DFT results

a free-standing (001) film of 6 cation layers cut from polar orthorhombic (Pca21) ZrO2, polar axis c, with 4 H2O taken up on each face per 27 Å² cell, faces named by its polarization as cut by r²SCAN+rVV10 (remark: not checked against measurements; the film left that phase as it relaxed, and what it became depends on the search) => average net cation charge from Bader analysis in cation layer 1, counted from the face with positive bound charge 2.70 e, average net cation charge from Bader analysis in cation layer 2, counted from the face with positive bound charge 2.68 e, average net cation charge from Bader analysis in cation layer 3, counted from the face with positive bound charge 2.68 e, average net cation charge from Bader analysis in cation layer 4, counted from the face with positive bound charge 2.68 e, average net cation charge from Bader analysis in cation layer 5, counted from the face with positive bound charge 2.68 e, average net cation charge from Bader analysis in cation layer 6, counted from the face with positive bound charge 2.70 e